Calculated properties

Calculations on C$_2$H$_6$/a-SiO$_2$ (dried surface, strained exposed Si, 1.4 free OH nm⁻²) (coverage 0.69 × 10¹⁴ cm⁻², molecular state) with r2SCAN+rVV10 (remark: one small patch, and a learned potential made the glass; the surface is metastable, as it has a lower form) yield a Bader charge on the adsorbate (net, positive for electron loss) of 0.01 e and a change in vacuum level on adsorption of -0.06 eV.

Calculations on the reaction Al(N(CH3)2)2(CH3)* → Al(N(CH3)2)2* + CH3* on Al-terminated γ-TiAl(110) with r2SCAN+rVV10//rev-vdW-DF2 (remark: this method puts whole depositions too far uphill; the slab's lower magnetic state isn't used) yield an energy of reaction with all species adsorbed separately of 0.41 eV.

Calculations on Ir on the Ga site in InGaZnO$_4$ (P2/m) (Ga and Zn ordered in rows, charge +3, spin 1/2, about Cs symmetry, nucleus: Zn with 4 O at 1.92 to 2.22 Å, 3.46 Å from the atom with the most spin, mean of 2 alike) with HSE06 (remark: the isotropic part lacks core polarization) yield a smallest-magnitude principal value of the ⁶⁷Zn hyperfine tensor of -0.97 MHz, a middle ⁶⁷Zn A-tensor principal value (ordered by magnitude) of -1.22 MHz and a ⁶⁷Zn HFC tensor eigenvalue of greatest magnitude of -1.33 MHz.

With r2SCAN+rVV10, we obtain for a free-standing (-111) slab of monoclinic (P21/c) Hf$_{0.5}$Zr$_{0.5}$O$_2$ with 6 cation layers (Hf and Zr in alternate planes, bare, doped with 1 Ge for Hf per 44 Å² cell, dopants in the middle layers) (remark: not checked against measurements) a mean effective coordination number (ECoN) of Ge of 5.6, an average Ge bond length of 1.924 Å, an average q$_{Bader}$(Ge) of 2.50 e and an average change in host bond vectors far from the dopant sites of 0.05 Å.

Calculations on a C atom (bonded to H, 2 C and Ru; one of 10 alike) of intact adsorbed RuCp2 on clean α-Al$_2$O$_3$(0001) (coverage = 0.73/nm2) with HSE06 ΔSCF on r2SCAN+rVV10 geometries (remark: not checked against measurements) yield a core-level C 1s binding-energy shift (relative to C bonded to H, 2 C and Ru in gaseous RuCp2) of 0.23 eV.

Calculations on a complex of substitutional manganese on the titanium site and one oxygen vacancy at a (100) 180° domain wall in tetragonal PbTiO$_3$ (with a and b clamped to SrTiO3, charge 0, defect at (0.5, 0.5, 0.5) and (0.5, 0.5, 0) of the non-polar parent's cell, one defect per 65 Å² of wall) with LDA on r2SCAN+rVV10 geometries (remark: not checked against measurements; the defect partly reverses its neighbours; the wall slides freely from some places; the wall is held partway through a step, so it depends on the defects' spacing) yield a binding energy of the defect to the domain wall, positive for attraction of 0.132 eV.

Calculations on gaseous SiMe3(SH) (name: trimethyl(sulfanyl)silane) with binary-encounter-Bethe (BEB) theory on Hartree-Fock orbitals with an ωB97M-V threshold (remark: not checked against measurements) yield a total EI cross section (10 eV) of 0.144 Å², a total EI cross section (12 eV) of 0.619 Å², a total EI cross section (15 eV) of 2.13 Å², a total EI cross section (20 eV) of 5.96 Å², a total EI cross section (30 eV) of 11.2 Å² and a total EI cross section (50 eV) of 15.2 Å².

With TASK on r2SCAN geometries, we obtain for the intrinsic stacking fault (ISF) on (111) in Si (Fd-3m) (ε$_{zz}$ = +3% (z ∥ plane normal), enthalpy at the corresponding fixed σ$_{zz}$, repeat distance 45 Å) (remark: not checked against measurements; a shift away from the gap comes only from the repetition) a computed band gap reduction of 0.010 eV, a valence band edge shift with respect to the perfect crystal of 0.054 eV and an E$_{CBM}$ − E$_{CBM}$(perfect crystal) of 0.044 eV.

With RPBE, we obtain for CoSi$_2$ (Fm-3m) (fluorite structure, equibiaxial tensile strain in the (110) plane, relaxed along the plane normal) (remark: not checked against measurements; in r2SCAN an instability sets in before the peak) a theoretical strength σ$_{th}$ under biaxial loading (first maximum of true stress vs. strain) of 17.1 GPa and a biaxial engineering strain ε$_{peak}$ corresponding to the peak stress of 12.5 %.

With optB88-vdW//rev-vdW-DF2, we obtain for the decomposition of chemisorbed or physisorbed SiHI$_2$ to surface-bound SiI$_2$ and H on Ni/Si-terminated NiSi(111) (remark: the same calculation in rev-vdW-DF2 missed its lab check; the surface itself rearranges; no saddle, as the path falls straight to the products) an activation energy along the proposed path, from the adsorbed reactant of 0.39 eV.

With DD-PBE0 on HSE06 geometries, we obtain for P on Si's site in β-Si3N4 (P63/m) (charge 0, spin 1/2, about C1 symmetry, nucleus: Si with 4 N at 1.72 to 1.74 Å, 3.13 Å from the atom with the most spin) (remark: this charge is never the stable one; the isotropic part lacks core polarization) a ²⁹Si isotropic hyperfine coupling constant of -94.8 MHz and a ²⁹Si anisotropic HFCC A$_{aniso}$ (A∥ = A$_{iso}$ + 2A_aniso) of -5.32 MHz.

With TASK on r2SCAN geometries, we obtain for SiGe (F-43m) with Sn on 1.56% of the Ge sites (3.7×10²⁰ cm⁻³) (ordered alloy, periodic array of neutral dopants, at the undoped r2SCAN lattice, no spin-orbit coupling) (remark: not checked against measurements) a computed E$_C$ − E$_V$ of the undoped host of 1.105 eV and a computed lowest unoccupied minus highest occupied band energy in the doped supercell over the k-point set of 1.090 eV.

Calculations on the gas-phase dissociative electron attachment e⁻ + AlMe(NH2) → Al(NH2) + CH3⁻ with B2GP-PLYP-D3(BJ)//ωB97X-D3(BJ) (remark: not checked against measurements) yield a 0 K thermochemical limit for the reaction of 1.69 eV.

With RPBE//rev-vdW-DF2, we obtain for the elementary step SiH$_2$Cl* → SiH$_2$* + Cl* on the Si-terminated (011) surface of MnP-type RhSi (axes b < a < c) an intrinsic activation energy of the surface step, from the adsorbed reactant of 0.11 eV.

Calculations on the reaction SiH4(g) → SiH3* + H* (dissociative adsorption; SiH3 goes to the Ge atom and H to the Si atom) at the two atoms of one dimer (bare Si and bare Ge) on clean Si(001)-2×1 (2.36 nm² cell) with transition-state theory on r2SCAN+rVV10 (remark: this method missed its lab check on barriers) yield a log10(k/s⁻¹) from the adsorbed state at 800 °C of 10.8 and a log10(k/s⁻¹) from the adsorbed state at 1000 °C of 11.1.

Calculations on wurtzite GaN with substitutional Ca on 6.25% of cations, charge-compensated by N vacancies on 2.08% of the N sublattice (stress-free, one Ga$_{45}$Ca$_3$N$_{47}$ SQS, most favourable unconstrained ferroelectric reversal path identified in a cell of 48 f.u.) with r2SCAN (remark: not checked against measurements) yield an activation barrier for ferroelectric switching of 98.0 meV per formula unit.